First-principles data

compound, case, theory, remark, donor ionization energy (+1/0) [eV], (+1/0) donor level above the valence band [eV]
nitrogen incorporated in place of oxygen in the amorphous InGaZnO4 network, "at an O site originally bonded to Ga at 1.88 Å, Zn at 2.06 Å, Ga at 2.15 Å, In at 2.18 Å", r2SCAN meta-GGA, "a learned potential made the glass; not checked against measurements, and a related check on crystals missed; a single hole may be bound too weakly; one site in one model; may include the glass's own relaxation; includes a lasting rearrangement of the glass", 0.94, 0.31